Computed values

| Formula | Symmetry | Method | Result |
|---|---|---|---|
| PdAuZn₄ | C2/m, No. 12 | r²SCAN | N_4d(EF) of Pd in states/(eV·Pd atom) 0.24; N_5d(EF) of Au in states/(eV·Au atom) 0.10; N_3d(EF) of Zn in states/(eV·Zn atom) 0.007 |
| Sr₃Au₂Zn₄ | C2/m, No. 12 | r²SCAN | free-carrier plasma energy without interband screening 5.00 eV; unscreened plasma energy (minimum over polarisation directions) 4.17 eV; lowest plasmon energy 9.01 eV; −Re(ε)/Im(ε) at a wavelength of 633 nm 1.1; solar absorptance αs (opaque) 29 %; daylight transmission at 10 nm thickness 42 % |
| Cs2LiScBr6 | R-3m | r²SCAN+SOC | band gap Eg including spin-orbit coupling (r2SCAN) 3.40 eV |
| Ni₁₄IrPt | Amm2, No. 38 | r²SCAN | heat of formation 0.02 eV/atom |
| C₁₄H₁₄B₂N₂O₁₂Pt | P-1, No. 2 | r²SCAN+rVV10 | heat of formation -0.68 eV/atom |
| Ca₂VWO₆ | P2₁/c, No. 14 | r²SCAN+U shifted to the HSE06 gap | refractive index along the b axis at 589 nm 2.04; n(589 nm) at 5° from the a axis 1.97; refractive index at 589 nm nearly normal to the ab plane 3.53 |
| Sc₂PdGe₂ | P4/mbm, No. 127 | r²SCAN | bulk modulus B 114 GPa |
| Ag₂AuZn₈ | C2/m, No. 12 | r²SCAN | N_4d(EF) of Ag in states/(eV·Ag atom) 0.036; N_5d(EF) of Au in states/(eV·Au atom) 0.040; N_3d(EF) of Zn in states/(eV·Zn atom) 0.005 |
| CaLa₂MoO₆ | P2₁/c, No. 14 | r²SCAN+U | total magnetic moment per atom 0.00 μB/atom |
| rhombohedral AgTaO₃ | R3c, No. 161 | r²SCAN | Pugh's ratio B/G 2.47; vl 5.52 km/s; shear sound velocity 2.83 km/s; average elastic wave velocity vm 3.17 km/s; characteristic Debye temperature Θ 411 K; κ_min 1.2 W/mK |
| Hf₂Ga | P6₃/mmc, No. 194 | r²SCAN | NN Hf–Ga separation 2.76 angstrom; Hf–Hf nearest-neighbor distance 2.90 angstrom |
| Au₂In₂Ga | P2₁/m, No. 11 | r²SCAN | small-sphere absorption in water over the 400–700 nm range 12 μm²/μm³; small-sphere absorption in water over the 700–1350 nm range 3.3 μm²/μm³ |
| Rb₂AgCoO₄ | Amm2, No. 38 | r²SCAN+U | mean Bader atomic volume of rubidium 27.0 Å³; mean Bader atomic volume of silver 20.3 Å³; mean Bader atomic volume of cobalt 14.1 Å³; mean Bader atomic volume of oxygen 16.9 Å³ |
| Mo₃N₂ | R-3m, No. 166 | r²SCAN | elastic tensor component C11 547 GPa; elastic tensor component C12 239 GPa; elastic tensor component C13 203 GPa; elastic tensor component C33 678 GPa; elastic tensor component C44 136 GPa; elastic tensor component C14 30.3 GPa |
| Sc₂Pt₃AuSi₄ | P-4m2, No. 115 | r²SCAN | wavelength at the reflectance minimum 650 nm; reflectance at the dip 44 % |
| Y₃Mg₃AgGa₂ | P-62m, No. 189 | r²SCAN | real dielectric function ε1(633 nm) -2.5; imaginary part of the dielectric constant at a wavelength of 633 nm 22 |